{"compound": "CdBrCl", "space_group": "R3m", "method": "r2SCAN+rVV10 shifted to the HSE06 gap", "photon energy hν at the 1 per micron onset of direct absorption [eV]": 4.36, "calculated offset of the absorption onset above the band gap [eV]": 0.16, "photon energy hν at the 10 per micron onset of direct absorption [eV]": 5.30, "absorption coefficient at 589 nm from direct transitions [per μm]": 0.00, "theoretical maximum power conversion efficiency of a 0.5 μm thick solar cell from direct absorption [%]": 0.0}
{"compound": "PuTlNaF6", "space_group": "P-31c", "method": "r2SCAN shifted to the HSE06 gap", "photon energy hν at the 1 per micron onset of direct absorption [eV]": 5.12, "calculated offset of the absorption onset above the band gap [eV]": 1.33, "photon energy hν at the 10 per micron onset of direct absorption [eV]": 7.36, "absorption coefficient at 589 nm from direct transitions [per μm]": 0.00, "theoretical maximum power conversion efficiency of a 0.5 μm thick solar cell from direct absorption [%]": 0.1}
{"compound": "Mg3Na4H10", "space_group": "I4/mmm", "method": "r2SCAN shifted to the HSE06 gap", "photon energy hν at the 1 per micron onset of direct absorption [eV]": 4.83, "calculated offset of the absorption onset above the band gap [eV]": 0.80, "photon energy hν at the 10 per micron onset of direct absorption [eV]": 5.80, "absorption coefficient at 589 nm from direct transitions [per μm]": 0.00, "theoretical maximum power conversion efficiency of a 0.5 μm thick solar cell from direct absorption [%]": 0.0}
{"compound": "CsEuW2O8", "space_group": "C2/c", "method": "r2SCAN shifted to the HSE06 gap", "photon energy hν at the 1 per micron onset of direct absorption [eV]": 3.07, "calculated offset of the absorption onset above the band gap [eV]": 0.09, "photon energy hν at the 10 per micron onset of direct absorption [eV]": 3.16, "absorption coefficient at 589 nm from direct transitions [per μm]": 0.00, "theoretical maximum power conversion efficiency of a 0.5 μm thick solar cell from direct absorption [%]": 4.0}
{"compound": "Ti5Sr4RaO15", "space_group": "P4/mmm", "method": "r2SCAN shifted to the HSE06 gap", "photon energy hν at the 1 per micron onset of direct absorption [eV]": 3.51, "calculated offset of the absorption onset above the band gap [eV]": 0.23, "photon energy hν at the 10 per micron onset of direct absorption [eV]": 3.95, "absorption coefficient at 589 nm from direct transitions [per μm]": 0.00, "theoretical maximum power conversion efficiency of a 0.5 μm thick solar cell from direct absorption [%]": 1.1}
{"compound": "Mg2SrRb3F9", "space_group": "P-3m1", "method": "r2SCAN shifted to the HSE06 gap", "photon energy hν at the 1 per micron onset of direct absorption [eV]": 9.16, "calculated offset of the absorption onset above the band gap [eV]": 0.24, "photon energy hν at the 10 per micron onset of direct absorption [eV]": 9.87, "absorption coefficient at 589 nm from direct transitions [per μm]": 0.00, "theoretical maximum power conversion efficiency of a 0.5 μm thick solar cell from direct absorption [%]": 0.0}
{"compound": "PdSrO3", "space_group": "P6_3mc", "method": "r2SCAN shifted to the HSE06 gap", "photon energy hν at the 1 per micron onset of direct absorption [eV]": 3.88, "calculated offset of the absorption onset above the band gap [eV]": 0.60, "photon energy hν at the 10 per micron onset of direct absorption [eV]": 4.00, "absorption coefficient at 589 nm from direct transitions [per μm]": 0.00, "theoretical maximum power conversion efficiency of a 0.5 μm thick solar cell from direct absorption [%]": 0.3}
{"compound": "MnLiK2Br5", "space_group": "Cmc2_1", "method": "r2SCAN+U+rVV10 shifted to the HSE06 gap", "photon energy hν at the 1 per micron onset of direct absorption [eV]": 5.04, "calculated offset of the absorption onset above the band gap [eV]": 0.07, "photon energy hν at the 10 per micron onset of direct absorption [eV]": 5.51, "absorption coefficient at 589 nm from direct transitions [per μm]": 0.00, "theoretical maximum power conversion efficiency of a 0.5 μm thick solar cell from direct absorption [%]": 0.0}
{"compound": "CsHg3Cl7", "space_group": "C2/m", "method": "r2SCAN+rVV10 shifted to the HSE06 gap", "photon energy hν at the 1 per micron onset of direct absorption [eV]": 3.65, "calculated offset of the absorption onset above the band gap [eV]": 0.19, "photon energy hν at the 10 per micron onset of direct absorption [eV]": 4.20, "absorption coefficient at 589 nm from direct transitions [per μm]": 0.00, "theoretical maximum power conversion efficiency of a 0.5 μm thick solar cell from direct absorption [%]": 0.7}
{"compound": "BiYO3", "space_group": "R3c", "method": "r2SCAN shifted to the HSE06 gap", "photon energy hν at the 1 per micron onset of direct absorption [eV]": 4.53, "calculated offset of the absorption onset above the band gap [eV]": 0.22, "photon energy hν at the 10 per micron onset of direct absorption [eV]": 4.56, "absorption coefficient at 589 nm from direct transitions [per μm]": 0.00, "theoretical maximum power conversion efficiency of a 0.5 μm thick solar cell from direct absorption [%]": 0.0}
{"compound": "KAgSn2Cl6", "space_group": "P1", "method": "r2SCAN+rVV10 shifted to the HSE06 gap", "photon energy hν at the 1 per micron onset of direct absorption [eV]": 3.77, "calculated offset of the absorption onset above the band gap [eV]": 0.01, "photon energy hν at the 10 per micron onset of direct absorption [eV]": 4.18, "absorption coefficient at 589 nm from direct transitions [per μm]": 0.00, "theoretical maximum power conversion efficiency of a 0.5 μm thick solar cell from direct absorption [%]": 0.3}
{"compound": "UCr2Rb2O10", "space_group": "P-1", "method": "r2SCAN shifted to the HSE06 gap + spin-orbit coupling", "photon energy hν at the 1 per micron onset of direct absorption [eV]": 3.77, "calculated offset of the absorption onset above the band gap [eV]": 0.03, "photon energy hν at the 10 per micron onset of direct absorption [eV]": 4.19, "absorption coefficient at 589 nm from direct transitions [per μm]": 0.00, "theoretical maximum power conversion efficiency of a 0.5 μm thick solar cell from direct absorption [%]": 0.3}
{"compound": "TlBa2NbO6", "space_group": "I4/m", "method": "r2SCAN shifted to the HSE06 gap", "photon energy hν at the 1 per micron onset of direct absorption [eV]": 4.31, "calculated offset of the absorption onset above the band gap [eV]": 0.76, "photon energy hν at the 10 per micron onset of direct absorption [eV]": 4.65, "absorption coefficient at 589 nm from direct transitions [per μm]": 0.00, "theoretical maximum power conversion efficiency of a 0.5 μm thick solar cell from direct absorption [%]": 0.0}
{"compound": "C6H10CoO6", "space_group": "C2/c", "method": "r2SCAN+U+rVV10 shifted to the HSE06 gap", "photon energy hν at the 1 per micron onset of direct absorption [eV]": 3.66, "calculated offset of the absorption onset above the band gap [eV]": 0.02, "photon energy hν at the 10 per micron onset of direct absorption [eV]": 3.70, "absorption coefficient at 589 nm from direct transitions [per μm]": 0.00, "theoretical maximum power conversion efficiency of a 0.5 μm thick solar cell from direct absorption [%]": 0.7}
{"compound": "Ba2YO3Br", "space_group": "P4/nmm", "method": "r2SCAN shifted to the HSE06 gap", "photon energy hν at the 1 per micron onset of direct absorption [eV]": 5.59, "calculated offset of the absorption onset above the band gap [eV]": 0.63, "photon energy hν at the 10 per micron onset of direct absorption [eV]": 6.18, "absorption coefficient at 589 nm from direct transitions [per μm]": 0.00, "theoretical maximum power conversion efficiency of a 0.5 μm thick solar cell from direct absorption [%]": 0.0}
{"compound": "NaRhC2O6", "space_group": "R-3", "method": "r2SCAN shifted to the HSE06 gap", "photon energy hν at the 1 per micron onset of direct absorption [eV]": 3.98, "calculated offset of the absorption onset above the band gap [eV]": 0.07, "photon energy hν at the 10 per micron onset of direct absorption [eV]": 4.25, "absorption coefficient at 589 nm from direct transitions [per μm]": 0.00, "theoretical maximum power conversion efficiency of a 0.5 μm thick solar cell from direct absorption [%]": 0.0}
{"compound": "PbVF6", "space_group": "P-1", "method": "r2SCAN+U shifted to the HSE06 gap", "photon energy hν at the 1 per micron onset of direct absorption [eV]": 3.14, "calculated offset of the absorption onset above the band gap [eV]": 0.17, "photon energy hν at the 10 per micron onset of direct absorption [eV]": 5.07, "absorption coefficient at 589 nm from direct transitions [per μm]": 0.00, "theoretical maximum power conversion efficiency of a 0.5 μm thick solar cell from direct absorption [%]": 1.9}
{"compound": "BaFe4Sb2O12", "space_group": "I4/m", "method": "r2SCAN+U shifted to the HSE06 gap", "photon energy hν at the 1 per micron onset of direct absorption [eV]": 3.67, "calculated offset of the absorption onset above the band gap [eV]": 0.10, "photon energy hν at the 10 per micron onset of direct absorption [eV]": 3.88, "absorption coefficient at 589 nm from direct transitions [per μm]": 0.00, "theoretical maximum power conversion efficiency of a 0.5 μm thick solar cell from direct absorption [%]": 0.7}
{"compound": "NdMoBO6", "space_group": "P21/c", "method": "r2SCAN shifted to the HSE06 gap", "remark": "4f levels left out", "photon energy hν at the 1 per micron onset of direct absorption [eV]": 5.30, "calculated offset of the absorption onset above the band gap [eV]": 0.26, "photon energy hν at the 10 per micron onset of direct absorption [eV]": 5.47, "absorption coefficient at 589 nm from direct transitions [per μm]": 0.00, "theoretical maximum power conversion efficiency of a 0.5 μm thick solar cell from direct absorption [%]": 0.0}
{"compound": "Al3PrBr12", "space_group": "P3_121", "method": "r2SCAN+rVV10 shifted to the HSE06 gap", "remark": "4f levels left out", "photon energy hν at the 1 per micron onset of direct absorption [eV]": 4.62, "calculated offset of the absorption onset above the band gap [eV]": 0.00, "photon energy hν at the 10 per micron onset of direct absorption [eV]": 5.58, "absorption coefficient at 589 nm from direct transitions [per μm]": 0.00, "theoretical maximum power conversion efficiency of a 0.5 μm thick solar cell from direct absorption [%]": 0.0}
{"compound": "TaCs3S4", "space_group": "Pnma", "method": "r2SCAN+rVV10 shifted to the HSE06 gap", "photon energy hν at the 1 per micron onset of direct absorption [eV]": 4.02, "calculated offset of the absorption onset above the band gap [eV]": 0.09, "photon energy hν at the 10 per micron onset of direct absorption [eV]": 4.16, "absorption coefficient at 589 nm from direct transitions [per μm]": 0.00, "theoretical maximum power conversion efficiency of a 0.5 μm thick solar cell from direct absorption [%]": 0.0}
{"compound": "thortveitite-type Ca2As2O7", "space_group": "C2/m", "method": "r2SCAN shifted to the HSE06 gap", "photon energy hν at the 1 per micron onset of direct absorption [eV]": 5.79, "calculated offset of the absorption onset above the band gap [eV]": 0.09, "photon energy hν at the 10 per micron onset of direct absorption [eV]": 6.75, "absorption coefficient at 589 nm from direct transitions [per μm]": 0.00, "theoretical maximum power conversion efficiency of a 0.5 μm thick solar cell from direct absorption [%]": 0.0}
{"compound": "C6H16N2S4W", "space_group": "P-1", "method": "r2SCAN+rVV10 shifted to the HSE06 gap", "photon energy hν at the 1 per micron onset of direct absorption [eV]": 3.31, "calculated offset of the absorption onset above the band gap [eV]": 0.14, "photon energy hν at the 10 per micron onset of direct absorption [eV]": 3.37, "absorption coefficient at 589 nm from direct transitions [per μm]": 0.00, "theoretical maximum power conversion efficiency of a 0.5 μm thick solar cell from direct absorption [%]": 2.3}
{"compound": "VCs2Cl5F", "space_group": "I4mm", "method": "r2SCAN+U+rVV10 shifted to the HSE06 gap", "photon energy hν at the 1 per micron onset of direct absorption [eV]": 3.22, "calculated offset of the absorption onset above the band gap [eV]": 0.44, "photon energy hν at the 10 per micron onset of direct absorption [eV]": 3.48, "absorption coefficient at 589 nm from direct transitions [per μm]": 0.00, "theoretical maximum power conversion efficiency of a 0.5 μm thick solar cell from direct absorption [%]": 2.6}